Calculated properties

| compound | symmetry | system | functional | remark | result |
|---|---|---|---|---|---|
| Si-Si bond oxidation of SiF3-SiF3 (silicon cluster model) by HO2⁻ in aqueous solution | - | 1 M etchant, 3 extra explicit solvent waters, competing path to the lowest found, oxidation in multiple steps | ωB97M-V/SMD//B3LYP-D4 | this method missed its lab check | free energy of activation ΔG_act (25 °C, max. rise from reactants or any prior minimum) 32.6 kJ/mol |
| α-aluminium oxide | - | Tc_Al, charge +1, spin 3/2, about C3 symmetry, nucleus: Al with 6 O at 1.85 to 1.98 Å, 3.52 Å from the atom with the most spin, mean of 3 alike | PBEsol on HSE06 geometries | - | ²⁷Al quadrupolar coupling constant -1.48 MHz; spin-up minus spin-down electron count in the atom's Voronoi cell 0.004 electrons |
| amorphous In-Ga mixed oxide with a molar In-to-Ga ratio of 2:1 | - | Ga atom (with a share of the trapped electrons; neighbours O at 1.88, 1.91 and 1.92 Å; nearest metal In at 2.65 Å; 3.42 Å from the defect) at interstitial H (charge -1; as a hydroxyl; nearest metals In at 2.4 Å, Ga at 2.4 Å, In at 2.6 Å, In at 2.6 Å and In at 3.1 Å) | LAK on r2SCAN geometries | such values missed their lab check; a learned potential made the glass; metals trap two of the electrons, and in HSE06 such forms are almost never as stable as charge +1; includes a lasting rearrangement of the glass | ⁷¹Ga NMR quadrupolar coupling parameter C_Q -19.4 MHz; asymmetry parameter of the nuclear quadrupole interaction 0.13 |
| gold | Fm-3m, cubic | B_i migration, in 1 bar B2H6 + 1 bar H2, dilute limit assumed, compound phases excluded | PBEsol + harmonic transition-state theory on rescaled r2SCAN geometries and vibrations | the same calculation in r2SCAN missed its lab check on diffusivities | log₁₀[Φ/(atoms m⁻¹ s⁻¹)] at 100 °C -1.5; log₁₀[Φ/(atoms m⁻¹ s⁻¹)] at 400 °C 11.6 |
| *HCHO → *HCO + *H on Mo(110) predosed with fluorine to 10.7 atoms nm⁻² | - | 1.12 nm² surface supercell | harmonic transition-state theory on rev-vdW-DF2 | this method missed its lab check on clean surfaces' barriers; the layer rearranges into a higher form than its reference, and a lower one may exist; the layer has a lower arrangement that the search missed | base-10 logarithm of the forward reaction rate constant in s⁻¹ at 200 °C 9.6; base-10 logarithm of the forward reaction rate constant in s⁻¹ at 300 °C 10.3; base-10 logarithm of the forward reaction rate constant in s⁻¹ at 400 °C 10.7; log10 of the reverse rate constant in s⁻¹ at 300 °C, per site at unit coverages 5.3 |
| AlAs:Ge (F-43m, N_Ge = 6.8×10²⁰ cm⁻³, 3.12% of As sites) | - | periodic dopants in the neutral charge state, lattice vectors of the r2SCAN-relaxed undoped host, spin-orbit effects omitted | HSE06 on r2SCAN geometries | not checked against measurements | VBM position above EF in the charged, jellium-compensated undoped cell with the same hole count 0.153 eV |
| the second transition state in the aqueous cleavage of the Si-Si bond of SiH-Si at a corner of a ten-atom cage cut from silicon and capped with H, as on a (111) face (a cluster model of silicon) by water (helped by NH3) | - | 3 further explicit waters, etchant at 1 mol/L, direct path with no adduct; at this point: H transfer | B3LYP-D4/C-PCM | - | distance between the central Si and the leaving Si 4.119 Å; abs(ν_imag) 943 cm-1 |
| Nb substituting for Ni in amorphous Ni60Nb40 | - | site average | DFT-r2SCAN | a learned potential made the glass | Bader charge of Nb 0.51 e; atomic volume of Nb from Bader analysis 15.2 Å³; atomic magnetic moment of Nb 0 μ_B; nearest-neighbor distance of Nb 2.46 Å |
| gaseous NF2Cl | - | name: chlorodifluoroamine | binary-encounter-Bethe (BEB) theory on Hartree-Fock orbitals with an ωB97M-V threshold | this method missed its lab check | maximum total EI cross section 6.19 Å² |
| Ti(CH3)Cl3 adsorbed on Al-terminated γ-TiAl(110) precovered with 8.8 H per nm² | - | 1.37 nm² cell | RPBE//rev-vdW-DF2 | the same calculation in rev-vdW-DF2 missed its lab check on clean surfaces | E_ads (negative if bound) -1.36 eV; shift in adsorption energy vs. the clean surface (positive if weaker) -0.23 eV |
| single Cl atom adsorbed on monolayer 1T-HfS2 | - | - | transition-state theory on PBEsol | the same calculation in r2SCAN+rVV10 missed its lab check on barriers; the prefactor is assumed, and may be tenfold off | hopping rate per path in the easiest direction at 25 °C 2.2e+06 s⁻¹; hopping rate per path in the easiest direction at 100 °C 5.4e+07 s⁻¹; hopping rate per path in the easiest direction at 250 °C 2.3e+09 s⁻¹; hopping rate per path in the easiest direction at 400 °C 1.9e+10 s⁻¹ |
| clean monoclinic HfO2(-111) slab | - | Cl atom (in Cl3Ge; bonded to Ge, and to Hf of the surface; one of 2 alike) of reacted GeCl4 (split into Cl3Ge (on Hf and O) and Cl (on Hf)), θ = 0.76 nm⁻² | r2SCAN ΔSCF on r2SCAN+rVV10 geometries | not checked against measurements; other products may be lower | Cl 2p3/2 BE shift (reference: Cl attached to Ge in GeCl4 vapor) -0.96 eV; ΔBE_initial(Cl 2p3/2) vs. Cl bonded to Ge in GeCl4(g) 0.27 eV; final-state term of ΔBE(Cl 2p3/2) vs. gas-phase GeCl4 (reference Cl bonded to Ge) -1.23 eV |
| the reaction CH2CCC* → CH2C* + C2* on Co/Si-terminated CoSi2(110) | - | - | harmonic transition-state theory on optB88-vdW//rev-vdW-DF2 | the same calculation in rev-vdW-DF2 missed its lab check on barriers; the barrier may be too low, as DFT didn't follow the whole path | base-10 logarithm of the forward reaction rate constant in s⁻¹ at 200 °C -3.0; base-10 logarithm of the forward reaction rate constant in s⁻¹ at 300 °C -0.2; base-10 logarithm of the forward reaction rate constant in s⁻¹ at 400 °C 1.9; log10 of the reverse rate constant in s⁻¹ at 300 °C, per site at unit coverages 4.9 |
| 4H-carborundum | - | Ga_Si–Mg_Si, most favourable atomic arrangement for each defect charge | DFT-HSE06 | the spin is unsure; not checked against measurements | P_min (q = -1, EF at VBM), lowest principal value of the elastic dipole tensor Pij (P > 0 for expansion) 15.2 eV; elastic dipole P_mid (intermediate eigenvalue, positive for outward expansion of the crystal), charge -1, EF = VBM 15.5 eV; elastic dipole tensor, max. principal value (q = -1, EF at VBM, > 0 for expansion) 21.4 eV |
| surface reaction SiF4* → SiF3* + F* on CsCl-type RuSi (110), Ru/Si-terminated, carrying 3.1 Cl per nm² beforehand | - | 0.97 nm² surface supercell | harmonic transition-state theory on r2SCAN+rVV10//rev-vdW-DF2 | the same calculation in rev-vdW-DF2 missed its lab check on clean surfaces' barriers; DFT didn't follow the whole path | base-10 logarithm of the forward reaction rate constant in s⁻¹ at 200 °C 3.4; base-10 logarithm of the forward reaction rate constant in s⁻¹ at 300 °C 4.9; base-10 logarithm of the forward reaction rate constant in s⁻¹ at 400 °C 6.0; log10 of the reverse rate constant in s⁻¹ at 300 °C, per site at unit coverages 2.3; log10 of the reactive sticking coefficient at 300 °C, neglecting site blocking by the layer -7.4 |
| (110) facet of α-PdCl2 | - | reaction Pd* + 2 Cl* + CH3OH(g) → Pd vacancy + PdCl(OCH3)(g) + HCl(g) at a top Pd atom (originally bonded to 4 Cl), surface unit cell of 1.55 nm² | rev-vdW-DF2//r2SCAN+rVV10 | r2SCAN+rVV10 missed its lab check on which materials etch | ΔE_rxn per atom removed (overall reaction) 5.06 eV |
| bare Rh(111) | - | C atom (bonded to 3 H and C; one of 3 alike) of intact adsorbed dicobalt hexacarbonyl tert-butylacetylene, coverage 1.01 per nm² | r2SCAN ΔSCF on r2SCAN+rVV10 geometries | not checked against measurements; partly dissociated, with a bond stretched by over 18%; at best metastable, as a reacted form is lower | initial-state part of the C 1s shift (relative to C bonded to 3 H and C in gaseous CCTBA, after adding the adsorbate-free surface's work function) 0.23 eV |
| hydroxylated (001) surface of monoclinic ZrO2 with 7.5 bridging OH groups per nm² | - | surface Zr atom (bonded to 6 O, and to O of the adsorbate; 1.1 Å below the adsorbate-free surface's top heavy atom) beside reacted acetylacetone (enol) (split into C5H7O2 (on Zr) and H (on O)), θ = 0.93 nm⁻² | r2SCAN+rVV10 | other products may be lower | shortest Zr–O bond length 2.06 Å; Zr-O bond length (max) 2.29 Å; substrate–adsorbate bond distance d(Zr–O) 2.13 Å |
| aqueous reaction in which H2SO5 oxidizes the germanium cluster model Ge(GeH3)3-H at its Ge–H bond | - | microsolvated by 3 additional waters, 1 M etchant with its components preassociated, oxidation in a single step | ωB97M-V/C-PCM//B3LYP-D4 | this method missed its lab check; B3LYP-D4 and ωB97M-V disagree, so the saddle may be misplaced; probably too high, as this functional overestimates saddles with a long O-O bond; ωB97M-V's barriers for Ge and SiGe are far above those from measured etch rates | free energy of activation ΔG_act (25 °C, max. rise from reactants or any prior minimum) 148.4 kJ/mol; log₁₀(k_TST/s⁻¹) per bond (25 °C, [preassociated etchant] = 1 M) -13.2 |
| amorphous InGaZnO_x (In/Ga/Zn molar ratio 1/4/1) | - | O atom (bonded to 2 Ga and 1 Zn; 3.59 Å from the defect) at interstitial H (charge -1; as a hydroxyl; nearest metals In at 2.4 Å, Ga at 2.5 Å, Ga at 2.7 Å, In at 2.8 Å and In at 2.8 Å) | HSE06 on r2SCAN geometries | such values missed their lab check; a learned potential made the glass; metals trap two of the electrons, and in HSE06 such forms are almost never as stable as charge +1; includes a lasting rearrangement of the glass | ¹⁷O quadrupolar coupling constant C_Q 5.80 MHz |
| amorphous InGaZnO_x (In/Ga/Zn molar ratio 3/2/1) | - | In atom (bonded to 5 O at 2.07 to 2.30 Å), undefected host, quenched structure no. 6 | r2SCAN with semicore states | such values missed their lab check, which had only other elements; a learned potential made the glass | ¹¹⁵In quadrupolar coupling constant C_Q 264 MHz |
| reaction Ni(tmeda)Cl2(g) + 1/2 Si2H6(g) → Ni(s) + tmeda(g) + SiCl2(g) + 3/2 H2(g) | - | tmeda: tetramethylethylenediamine | optB88-vdW//rev-vdW-DF2 | this method missed its lab check, putting depositions too far uphill | electronic reaction energy ΔEr 0.52 eV; free energy change of the reaction at 200 °C, 1 bar of each gas -1.13 eV; free energy change of the reaction at 300 °C, 1 bar of each gas -1.43 eV; free energy change of the reaction at 400 °C, 1 bar of each gas -1.73 eV |
| cadmium(II) selenide | P63mc, hexagonal | sodium interstitial at the I2 intrinsic stacking fault on the (0001) plane, charge state +1 | PBEsol on rescaled r2SCAN geometries (VASP) | not checked against measurements; uncertain by about 0.01 eV from the potential step across the fault | minimum segregation energy over sites in the planar fault, for the side of the polar fault on which the defect has the lower energy, negative if bound to the fault 0.264 eV; dopant segregation energy at the most favorable site near the fault, taken from the side of the polar fault with the lower dopant energy, negative values meaning segregation is favored 0.005 eV |
| hydroxylated α-cristobalite SiO2(101) (single silanols, 4.9 OH/nm²) | - | reaction Ge-O-H* + InMe3 → Ge-O-InMe2* + CH4 (next cycle's ligand exchange; following O-H* + GeCl4 → O-GeCl3* + HCl and then O-GeCl3* + H2O → O-GeCl2(OH)* + HCl and then O-GeCl2(OH)* + H2O → O-GeCl(OH)2* + HCl and then O-GeCl(OH)2* + H2O → O-Ge(OH)3* + HCl; the grafted Ge is bonded to one O of the surface), 1.63 nm² surface cell | HSE06-D3(BJ)//r2SCAN+rVV10 with a ωB97M-V cluster correction | r2SCAN+rVV10 missed its lab check on barriers | energy barrier relative to the adsorbed reactants 0.83 eV; energy of the activated complex with the isolated reactants taken as zero -0.12 eV; reverse activation energy relative to the adsorbed products 1.62 eV; overall energy barrier including desorption (largest rise from any state to a subsequent one) 0.83 eV |
| amorphous Ga-Zn oxide (Ga:Zn = 5:1) | - | Ga atom (neighbours O at 1.85, 1.89, 1.91 and 1.93 Å; nearest metal Ga at 3.05 Å; 3.97 Å from the defect) at an O vacancy (charge +2; the missing O was bonded to 3 Ga; nearest metals Ga at 1.9 Å, Ga at 2.8 Å, Ga at 2.9 Å, Ga at 3.1 Å and Ga at 3.6 Å) | DFT-r2SCAN | not checked against measurements; a learned potential made the glass; includes a lasting rearrangement of the glass; without the cell's charged background, about 0.2 eV higher per unit of positive charge; with the core hole its sign may differ | initial-state Ga 1s binding energy relative to the average for gallium in the defect-free film 0.73 eV; initial-state Ga 1s core-level binding energy shift relative to the same atom in the defect-free structure 1.03 eV |
| antipolar orthorhombic (Pbca) HfO2 doped with 6.25 cat.% La, charge-compensated by oxygen vacancies on 1.56% of the O sites | - | film constrained in plane to the (111) net of the polar phase, biaxially strained by -2%, own lowest-energy orientation, alloy modeled by one Hf30La2O63 SQS | r2SCAN+rVV10 | - | average volume per cation 32.78 Å³; average in-plane stress (positive = tensile, negative = compressive) -8.5 GPa |
| S grain-boundary diffusion in the (20-21)[1-210] symmetric tilt GB of HCP Ru | - | - | DFT-PBEsol | the same calculation in r2SCAN missed its lab check | segregation energy from the Ru lattice interior, most stable bulk site as reference (negative = stable segregation) -1.59 eV |
| bixbyite In2O3 | Ia-3 | Zn on In's site, C2-symmetric In site, charge +3, 2 unpaired electrons, no free-carrier scattering, 1e20 defects/cm³, 300 K, relaxation-time approximation | HSE06 (partly with r2SCAN force constants) + T-matrix and Boltzmann transport | the same calculation in r2SCAN missed its lab check on dopants that give free carriers; the defect's scattering is probably a little low; leaves out scattering by the defect's spin or reorientation; rough, as an atom is too loosely held to be harmonic | vibrational frequency below which modes carry 50% of the phonon heat flux 1.2 THz; mean free path below which phonons carry 50% of the heat 130 nm |
| H/Si0.5Ge0.5(100)-(2×1) at a coverage of one H on each dimer atom | - | etch step (*Ge)2(*SiH)Ge• + Br2(g) → (*Ge)2(*SiH)GeBr + Br(g) (the dangling bond taking Br from Br2), 1.22 nm² supercell | HSE06-D3(BJ)//r2SCAN+rVV10 | its k-points omit Γ, so the gap may be too wide; one random arrangement of the alloy | calculated thin-slab bandgap (before the etch step, surface states included) 1.24 eV; slab HOMO energy vs. vacuum before the reaction step -5.15 eV; E_LUMO − E_vac of the slab before reaction -3.92 eV |
| amorphous As2Se3 | - | one H2 molecule, at one cell's bottleneck, centred 1.98 Å from the nearest atom of the undisturbed glass, closest contact H to Se 2.56 Å | r2SCAN+rVV10 | a learned potential made the glass | length of the activated jump 5.2 Å; largest shift in position of a glass atom from before to after the hop 1.0 Å; single-jump Ea from the less stable side (coarser settings) 0.29 eV; single-hop migration barrier from the deeper site (coarser settings) 0.50 eV |
| β-phase Si3N4(0001) with 6.0 OH and 6.0 NH per square nanometre and ClF3 adsorbed on it | - | intact molecule, surface coverage 0.67 nm^-2 | r2SCAN+rVV10 | not checked against measurements; the surface is metastable, as it has a lower form; at best metastable, as a reacted form is lower in r2SCAN+rVV10 | adsorption energy E_ads (negative = exothermic) -0.63 eV |
| C | Fd-3m | Na on C's site, charge -2, spin 1/2, about C3v symmetry, nucleus: C with 4 C at 1.52 to 1.54 Å, 3.63 Å from the atom with the most spin, mean of 3 alike | DFT-HSE06 | - | A_iso(¹³C) 11.3 MHz; dipolar ¹³C hyperfine coupling constant T (A∥ = a_iso + 2T) 1.76 MHz; spin-up minus spin-down electron count in the atom's Voronoi cell 0.012 electrons; net s-electron spin within the atom's projector augmented-wave sphere 0.002 electrons; l = 1 component of the spin population in the atom's PAW sphere 0.007 electrons |